First-principles data

According to r²SCAN-D4/SMD//B3LYP-D4, aqueous-phase scission of the scandium–oxygen bond in ScCl2(H2O)-OSc(OH)2(H2O) (a molecular model for Sc2O3) by the OH⁻ ion (1 M etchant, +3 explicit H2O, hydrolytic cleavage) (remark: this method missed its lab check; includes the metal's uptake of water; the metal may hold too few waters; forms with a further bridge, which can be much lower, were left out) has a reactant-complex free energy at 25 °C, referenced to the free reactants of -126.2 kJ mol⁻¹, an activation free energy ΔG‡ for breaking the Sc-O bond at 25 °C (referenced to infinitely separated reactants) of -82.5 kJ mol⁻¹ and a product-complex free energy at 25 °C, referenced to the free reactants of -95.9 kJ mol⁻¹.
At the r²SCAN-D4/SMD//B3LYP-D4 level, oxidation of the Si-Si bond of SiH2F-SiH3 (Si cluster model) by peracetic acid(aq) with HF(aq) (stepwise oxidation mechanism, with 3 additional explicit waters, etchant as a preformed complex at 1 M) (remark: this method missed its lab check) shows a reactant-complex free energy at 25 °C, referenced to the free reactants of 17.0 kJ mol⁻¹, a free energy of the adduct intermediate relative to the isolated reactants at 25 °C of 28.9 kJ mol⁻¹, a Gibbs energy at 25 °C of the 2nd TS (forming bond Si–O, breaking bonds Si–Si and O–O, 3 hydrogen transfers) minus that of the separated reactants of 32.4 kJ mol⁻¹ and a product-complex free energy at 25 °C, referenced to the free reactants of -504.9 kJ mol⁻¹.
At the DLPNO-CCSD(T)/CBS//B3LYP-D4 plus ωB97M-V/SMD solvation level, the wet-etch step in which HF in water breaks the In-As bond of the InAs cluster model In(OH)2(H2O)-AsH2 (1 more explicit water molecule(s), etchant 1 M, mechanism in which the metal first takes up the new group) (remark: this method missed its lab check; includes the metal's uptake of water; the metal may hold too few waters) shows a reactant-complex free energy at 25 °C, referenced to the free reactants of -6.3 kJ mol⁻¹, a G(TS1) − G(separated reactants) for In–F bond formation with H transfer at 25 °C of 24.7 kJ mol⁻¹, a Gibbs free energy of the first intermediate (bond intact, new non-water ligand on the metal) relative to the separated reactants at 25 °C of -25.5 kJ mol⁻¹, a Gibbs free energy change from the isolated reactants to the second transition state (involving 3 H transfers) at 25 °C of 83.7 kJ mol⁻¹, a ΔG of the second intermediate vs. separated reactants (bond intact, new ligand other than H2O on the metal, 25 °C) of 32.3 kJ mol⁻¹ and a ΔG‡ for In-As bond cleavage via TS3 measured from the separated reactants at 25 °C of 26.6 kJ mol⁻¹.
At the PBE0-D3(BJ)/SMD//B3LYP-D4 level, the splitting in aqueous solution, by the F⁻ anion with the NH4⁺ cation, of the Si–N bond in the Si(OH)2F-NHSiH3 cluster used to model silicon nitride (3 additional explicit water molecules, 1 M preassociated etchant, associative pathway) (remark: this method missed its lab check) shows a reactant-complex free energy at 25 °C, referenced to the free reactants of 5.2 kJ mol⁻¹, a G_rel of the 1st TS (forming Si–F bond, 25 °C, zero at separated reactants) of 27.9 kJ mol⁻¹, a G(first intermediate, adduct) − G(separated reactants) at 25 °C of 3.8 kJ mol⁻¹, a Gibbs free energy change from the isolated reactants to the second transition state (hydrogen transfer) at 25 °C of 24.8 kJ mol⁻¹, a Gibbs free energy change from the separated reactants to the second intermediate, an adduct, at 25 °C of 14.7 kJ mol⁻¹ and a free energy of the third transition state (Si-N bond breaking with hydrogen transfer) with respect to the isolated reactants at 25 °C of 15.1 kJ mol⁻¹.
According to r²SCAN-D4/SMD//B3LYP-D4, the aqueous cleavage of the Si-H bond of SiH(CH3)2-H (a cluster model of hydrogen-rich SiC or SiCO) by HF (explicit solvation by 3 extra waters, 1 molar etchant, direct channel, not via an adduct) (remark: this method missed its lab check) has a reactant-complex free energy at 25 °C, referenced to the free reactants of 30.4 kJ mol⁻¹, a free energy barrier measured from the isolated reactants at 25 °C for forming Si–F and breaking Si–H with 4 H transfers of 95.6 kJ mol⁻¹ and a product-complex free energy at 25 °C, referenced to the free reactants of -61.7 kJ mol⁻¹.
According to LC-ωPBE-D3(BJ)/SMD//B3LYP-D4, the aqueous cleavage of the Ge-Se bond of GeH2(OH)-SeGeH3 (a cluster model of GeSe) by HF (3 further explicit waters, etchant at 1 mol/L, associative path) (remark: this method missed its lab check) has a reactant-complex free energy at 25 °C, referenced to the free reactants of 18.9 kJ mol⁻¹, a ΔG_TS1 vs. isolated reactants (Ge–F bond making plus 2 H transfers, T = 25 °C) of 57.7 kJ mol⁻¹, a free energy of the adduct intermediate relative to the isolated reactants at 25 °C of 56.1 kJ mol⁻¹, a Gibbs free energy of TS2 (Ge–Se bond cleavage) relative to the separated reactants at 25 °C of 66.4 kJ mol⁻¹ and a product-complex free energy at 25 °C, referenced to the free reactants of 39.3 kJ mol⁻¹.
According to ωB97M-V/C-PCM//B3LYP-D4, the aqueous oxidation of the Si-C bond of Si(OH)2F-CH3 (a cluster model of a low-k organosilicate) by HO2⁻ (3 further explicit waters, etchant at 1 mol/L, multistep oxidation) (remark: this method missed its lab check) has a reactant-complex free energy at 25 °C, referenced to the free reactants of -23.7 kJ mol⁻¹, a G_rel of the 1st TS (forming Si–O bond, 25 °C, zero at separated reactants) of 10.2 kJ mol⁻¹, a free energy of the adduct intermediate relative to the isolated reactants at 25 °C of -13.2 kJ mol⁻¹ and a product-complex free energy at 25 °C, referenced to the free reactants of -347.5 kJ mol⁻¹.
According to ωB97M-V/SMD//B3LYP-D4, Si-O scission by F⁻ (aqueous, HSQ cluster model SiH2(OSiH3)-OSiH3) (1 M etchant, 3 more waters treated explicitly, associative channel) (remark: this method missed its lab check) has a reactant-complex free energy at 25 °C, referenced to the free reactants of 25.4 kJ mol⁻¹, a free energy of the adduct intermediate relative to the isolated reactants at 25 °C of 22.7 kJ mol⁻¹ and a product-complex free energy at 25 °C, referenced to the free reactants of 32.9 kJ mol⁻¹.
According to r²SCAN-D4/SMD//B3LYP-D4, the wet-etch reaction in which aqueous F⁻ breaks the Si-Si bond of silicon modeled as a SiF3-SiH2OH cluster (1 M etchant, 3 more waters treated explicitly, associative channel) (remark: this method missed its lab check) has a reactant-complex free energy at 25 °C, referenced to the free reactants of -0.9 kJ mol⁻¹, a G_rel of the 1st TS (forming Si–F bond, 25 °C, zero at separated reactants) of 0.6 kJ mol⁻¹, a G(first intermediate, adduct) − G(separated reactants) at 25 °C of -34.9 kJ mol⁻¹, a Gibbs energy of the second transition state relative to the separated reactants (Si-O forms, Si-Si breaks and H transfer, 25 °C) of 52.3 kJ/mol, a Gibbs free energy change at 25 °C from the separated reactants to the second intermediate, with the bond broken and a new group bonded to the central atom of 22.0 kJ mol⁻¹ and a G(TS3, 4 H transfers) − ΣG(isolated reactants) at 25 °C of 21.4 kJ mol⁻¹.
According to LC-ωPBE-D3(BJ)/SMD//B3LYP-D4, the wet-etch step in which H2SO4 in water breaks the W-O bond of the WO3 cluster model WO2(OH)-OWO2OH (route starting with metal binding of the new group, in 1 M pre-associated etchant with 3 extra explicit solvent waters) (remark: this method missed its lab check; includes the metal's uptake of water; the metal may hold too few waters; forms with a further bridge, which can be much lower, were left out) has a reactant-complex free energy at 25 °C, referenced to the free reactants of -30.0 kJ mol⁻¹, a G_rel of the 1st TS (forming W–O bond, 25 °C, zero at separated reactants) of -24.8 kJ mol⁻¹, a Gibbs free energy of the first intermediate (bond intact, new non-water ligand on the metal) relative to the separated reactants at 25 °C of -36.5 kJ mol⁻¹, a G_rel(TS2) at 25 °C (W–O bond making, isolated reactants = 0) of -25.3 kJ mol⁻¹, a ΔG of the second intermediate vs. separated reactants (bond intact, new ligand other than H2O on the metal, 25 °C) of -49.3 kJ mol⁻¹ and a ΔG‡ for W-O bond cleavage via TS3 measured from the separated reactants at 25 °C of -11.6 kJ mol⁻¹.
According to r²SCAN-D4/SMD//B3LYP-D4, the aqueous oxidation of the Si-H bond of Si(OSiH3)2(SiH3)-H (a cluster model of silicon's native oxide) by H2O2 with F⁻ (stepwise oxidation mechanism, with 3 additional explicit waters, etchant as a preformed complex at 1 M) (remark: this method missed its lab check) has a reactant-complex free energy at 25 °C, referenced to the free reactants of 32.1 kJ mol⁻¹, a G(TS1) − G(separated reactants) for Si–O bond formation with H transfer at 25 °C of 44.2 kJ mol⁻¹, a free energy of the adduct intermediate relative to the isolated reactants at 25 °C of 37.7 kJ mol⁻¹, a G_rel of TS2 (H–O formation + Si–H scission + O–O scission + H transfer, 25 °C, zero at isolated reactants) of 40.7 kJ mol⁻¹ and a product-complex free energy at 25 °C, referenced to the free reactants of -435.9 kJ mol⁻¹.
At the r²SCAN-D4/SMD//B3LYP-D4 level, the aqueous oxidation of the Ge-Si bond of Ge(SiH3)F2-SiH3 (a cluster model of SiGe) by HO2⁻ (3 further explicit waters, etchant at 1 mol/L, multistep oxidation) (remark: this method missed its lab check) shows a reactant-complex free energy at 25 °C, referenced to the free reactants of 8.6 kJ mol⁻¹, a G(first intermediate, adduct) − G(separated reactants) at 25 °C of 2.4 kJ mol⁻¹, a Gibbs energy of the second transition state relative to the separated reactants (Si-O forms and Ge-O breaks, 25 °C) of 12.3 kJ/mol, a second-intermediate Gibbs free energy relative to the reactant asymptote, bond whole, 25 °C of -12.4 kJ mol⁻¹, a free energy of the third intermediate referenced to infinitely separated reactants (bond cleaved, no new group in its place) at 25 °C of -42.7 kJ mol⁻¹ and a Gibbs energy of the fourth transition state relative to the separated reactants (Ge-O forms and O-O breaks, 25 °C) of -33.1 kJ/mol.